crystal, case, functional, remark, result
reaction Ir(hfac)(CO)2* → Ir(CO)2* + hfac* on Ir(211) precovered with 5.5 CH3 per nm², "1.82 nm² cell, hfac: hexafluoroacetylacetonate", RPBE//rev-vdW-DF2, "the reactant is unbound in this method, so this means little", activation energy (E_a) relative to the adsorbed reactant state 0.25 eV
reaction Ru(Me-amd)2(CO)2* → Ru(Me-amd)2(CO)* + CO* on Ru(0001) precovered with 10.1 H per nm², "1.59 nm² cell, Me-amd: N,N'-dimethylacetamidinate", optB88-vdW//rev-vdW-DF2, the same calculation in rev-vdW-DF2 missed its lab check on clean surfaces' barriers; the search may have missed a lower arrangement of the layer, "activation energy (E_a) relative to the adsorbed reactant state 0.43 eV; apparent activation barrier, referenced to the gas-phase reactant -3.13 eV"
RhCl(PF3)2(a) → Rh(PF3)2(a) + Cl(a) on the Rh(211) surface with a preadsorbed chlorine density of 5.6 atoms/nm², 1.78 nm² cell, rev-vdW-DF2, this method missed its lab check on clean surfaces' barriers; a bond is so stretched that an adsorbate may be little more than its pieces; an adsorbed state may be short-lived; it may split as it lands; the saddle has no imaginary mode on a rigid slab, activation energy (E_a) relative to the adsorbed reactant state 0.30 eV